First-principles data

Within DFT-r2SCAN, B4CrTi (No. 51) is found to have an E_form of -0.72 eV atom⁻¹.
EuAl2S4 (Cccm) was studied in DFT-r2SCAN, where its E_form equals -1.66 eV atom⁻¹.
Within DFT-HSE06, GaGeKS4 (No. 40) is found to have a theoretical electronic band gap of 3.69 eV.
GaSe (C2/m) was studied in HSE06+D3, where its theoretical electronic band gap equals 1.72 eV. As measured, GaSe (ε, P-6m2) has a band gap of 1.97 eV (single crystal, indirect, optical absorption).
Within r2SCAN+rVV10, Cs3CuO3 (No. 12) is found to have an E_form of -1.21 eV atom⁻¹.
AgGaI4 (No. 112) was studied in DFT-HSE06, where its theoretical smallest valence-to-conduction band separation at the same k-point equals 3.39 eV.
Within r2SCAN+rVV10, LiBa2AuSb2 (Pmmn) is found to have an E_form of -1.10 eV atom⁻¹.
Gd2S2Te (No. 71) was studied in DFT-r2SCAN, where its E_form equals -2.12 eV atom⁻¹.
Within r2SCAN+U, FeO (No. 119) is found to have a theoretical electronic band gap of 0.78 eV.
AgPaS3 (No. 63) was studied in DFT-HSE06, where its theoretical smallest valence-to-conduction band separation at the same k-point equals 1.06 eV.
K4Pb3Bi3Se10 (C2/m) was studied in r2SCAN+rVV10, where its E_form equals -0.83 eV atom⁻¹.
BaLaMn2O6 (No. 155) was studied in DFT-r2SCAN, where its E_form equals -2.78 eV atom⁻¹.